Simulation summary

BaTe₄O₉ [No. 15] was studied in B3LYP, where its calculated least direct gap equals 4.91 eV.